| Crystal | Space group | Case | Functional | Remark | Result |
|---|---|---|---|---|---|
| C6H4BClF3PO2 | C2/c | - | rVV10 | without LO-TO splitting | highest zone-center phonon 3427 cm⁻¹ |
| N2 Nb1 Ti1 | P4/mmm, #123 | (001) in-plane biaxial strain of -1.6% | DFT (PBEsol) | - | density of states within about 0.2 eV of the Fermi level 0.443 states/eV per atom; mean Fermi velocity 7.986 10⁵ m/s; mean in-plane stress, positive in tension -12.67 GPa |